First-principles data

YLuV2Se8 in I-4 (+1.5% biaxial strain in the (001) plane) was studied in r²SCAN, where its energy relative to the unstrained cell equals 3.315 meV/atom and its mean in-plane stress, positive in tension equals 1.417 GPa. Within GFN1-xTB (tight binding), SnSi3 in Pmmn, orthorhombic (-3% uniaxial deformation along [010]) is found to have an energy relative to the unstrained cell of 6.843 meV/atom and a uniaxial stress, positive in tension of -3.039 GPa. AlPS4 (aluminum thiophosphate) in I-4, tetragonal ((001) biaxial strain, ε∥ = -3%, ε⊥ = 0) was studied in r²SCAN, where its energy relative to the unstrained cell equals 7.705 meV/atom and its mean in-plane stress, positive in tension equals -1.855 GPa. Within r2SCAN+D4, GaAlAsSb in P3m1, trigonal (-2.4% (0001) biaxial strain) is found to have an energy relative to the unstrained cell of 14.85 meV/atom and a mean in-plane stress, positive in tension of -4.071 GPa. alpha-tungsten diphosphide (+1.5% uniaxial deformation along [100]) was studied in PET-MAD-S 1.6 (machine-learned potential), where its energy relative to the unstrained cell equals 2.700 meV/atom and its uniaxial stress, positive in tension equals 3.850 GPa. AlBAs2 in P-4m2 (-1.5% biaxial strain in the (001) plane) was studied in PBEsol, where its energy relative to the unstrained cell equals 4.523 meV/atom and its mean in-plane stress, positive in tension equals -2.764 GPa. Within r²SCAN, Hg2Zn2Se3Te in Cm (+2.4% biaxial strain in the (001) plane, other dimensions held) is found to have an energy relative to the unstrained cell of 11.24 meV/atom and a mean in-plane stress, positive in tension of 2.596 GPa. WN2 in P-6m2 (-2.4% biaxial strain in the (10-10) plane) was studied in r²SCAN, where its energy relative to the unstrained cell equals 32.36 meV/atom and its mean in-plane stress, positive in tension equals -23.43 GPa. Within rVV10, TiTeSe2S2 in P-1, triclinic (+1.2% (100) biaxial strain) is found to have an energy relative to the unstrained cell of 1.694 meV/atom and a mean in-plane stress, positive in tension of 0.915 GPa. B4P3Sb in Amm2, orthorhombic (-0.75% uniaxial deformation along [100]) was studied in PET-OMat-S (machine-learned potential), where its energy relative to the unstrained cell equals 0.637 meV/atom and its uniaxial stress, positive in tension equals -2.052 GPa. Within PBEsol, MgGa2SiN4 in I-42m, tetragonal (-1.5% (001) biaxial strain) is found to have an energy relative to the unstrained cell of 3.593 meV/atom and a mean in-plane stress, positive in tension of -3.475 GPa. Within r²SCAN, BaPb3S4 in Cmmm, orthorhombic (-0.8% uniaxial deformation along [010]) is found to have an energy relative to the unstrained cell of 0.715 meV/atom and a uniaxial stress, positive in tension of -1.030 GPa. Sr2ZnO2Br2 in C2/m, monoclinic (+0.5% (100) biaxial strain) was studied in r²SCAN, where its energy relative to the unstrained cell equals 0.221 meV/atom and its mean in-plane stress, positive in tension equals 0.321 GPa. SrPd2In in P63/mmc (+1% uniaxial strain along [11-20], other dimensions held) was studied in PET-OMat-S (machine-learned potential), where its energy relative to the unstrained cell equals 0.787 meV/atom and its uniaxial stress, positive in tension equals 1.032 GPa. Within MS2, Ge2Si in I4_1/amd, tetragonal ((110) biaxial strain, ε∥ = +2%, ε⊥ = 0) is found to have an energy relative to the unstrained cell of 10.04 meV/atom and a mean in-plane stress, positive in tension of 3.596 GPa. Within MEAM (force field), D022 VPd3 (+2% (001) biaxial strain) is found to have an energy relative to the unstrained cell of 4.491 meV/atom and a mean in-plane stress, positive in tension of 2.702 GPa. CuC2N3 (copper(I) dicyanamide) in Cmcm, orthorhombic (-2% (001) biaxial strain) was studied in rVV10, where its energy relative to the unstrained cell equals 1.114 meV/atom and its mean in-plane stress, positive in tension equals -0.704 GPa. Within PET-OMat-S (machine-learned potential), Cu2HgPbS4 in I-42m, tetragonal ((001) biaxial strain, ε∥ = +2%, ε⊥ = 0) is found to have an energy relative to the unstrained cell of 6.769 meV/atom and a mean in-plane stress, positive in tension of 2.257 GPa. InAl2NAs2 in Imm2, orthorhombic (-1.5% (100) biaxial strain) was studied in PBEsol, where its energy relative to the unstrained cell equals 4.840 meV/atom and its mean in-plane stress, positive in tension equals -2.667 GPa. Within r²SCAN, LiAg3I4 in I-42m, tetragonal (+2% (001) biaxial strain) is found to have an energy relative to the unstrained cell of 1.174 meV/atom and a mean in-plane stress, positive in tension of 0.265 GPa. Within rVV10, WMo2Se2Te4 in P-6m2, hexagonal (-1.5% (0001) biaxial strain) is found to have an energy relative to the unstrained cell of 5.675 meV/atom and a mean in-plane stress, positive in tension of -2.443 GPa. Ag2CdSnSTe3 in Cm (-3% uniaxial strain along [010], other dimensions held) was studied in r2SCAN+rVV10, where its energy relative to the unstrained cell equals 6.146 meV/atom and its uniaxial stress, positive in tension equals -2.141 GPa. Within LDA, Sn2GeSe3 in P3m1, trigonal (-1.6% (11-20) biaxial strain) is found to have an energy relative to the unstrained cell of 4.303 meV/atom and a mean in-plane stress, positive in tension of -1.606 GPa. BiSbAlS4Br in Cm, monoclinic (-0.8% (001) biaxial strain) was studied in MACE-MPA-0+D3(BJ) (machine-learned potential), where its energy relative to the unstrained cell equals 0.798 meV/atom and its mean in-plane stress, positive in tension equals -0.685 GPa. Within SOGGA, TaNbAsP in Pc, monoclinic ((010) biaxial strain, ε∥ = +1.5%, ε⊥ = 0) is found to have an energy relative to the unstrained cell of 10.54 meV/atom and a mean in-plane stress, positive in tension of 6.974 GPa. CsTlIn2I4 in P2/m (+1% uniaxial strain along [010]) was studied in r²SCAN, where its energy relative to the unstrained cell equals 0.111 meV/atom and its uniaxial stress, positive in tension equals 0.077 GPa. Nb3Ru4Cu in I4/mmm (-3.6% biaxial strain in the (001) plane) was studied in r²SCAN, where its energy relative to the unstrained cell equals 46.63 meV/atom and its mean in-plane stress, positive in tension equals -13.21 GPa. Within r²SCAN, Mg2Cd3SeTe4 in R3m, rhombohedral (+0.8% (10-10) biaxial strain) is found to have an energy relative to the unstrained cell of 0.817 meV/atom and a mean in-plane stress, positive in tension of 0.489 GPa. Within r²SCAN, In3Al2Sb2As3 in R3m (-2% uniaxial strain along [1-100]) is found to have an energy relative to the unstrained cell of 2.721 meV/atom and a uniaxial stress, positive in tension of -1.510 GPa. CdZnSSe in Pmm2, orthorhombic (-1.2% (001) biaxial strain) was studied in r²SCAN, where its energy relative to the unstrained cell equals 1.707 meV/atom and its mean in-plane stress, positive in tension equals -0.818 GPa. CuF3 (copper(III) fluoride) in R-3c, rhombohedral (-1.2% (10-10) biaxial strain) was studied in PBEsol, where its energy relative to the unstrained cell equals 1.127 meV/atom and its mean in-plane stress, positive in tension equals -1.273 GPa. Sc3Se2S in Immm, orthorhombic (ε = +2% along [001], all other strain components zero) was studied in SevenNet-0 (machine-learned potential), where its energy relative to the unstrained cell equals 2.918 meV/atom and its uniaxial stress, positive in tension equals 2.314 GPa.